Calculated properties

Formula, Space group, Case, Theory, E_surf [J/m2]
(11-20)-oriented C2SeSnTi4 surface, P-6m2, 6.4 Å film, PET-OMat-S (machine-learned potential), 1.9
(100)-oriented Hf2MoPtSi2 surface, Pmn21, 11.1 Å film, PET-MAD-S 1.6 (machine-learned potential), 2.6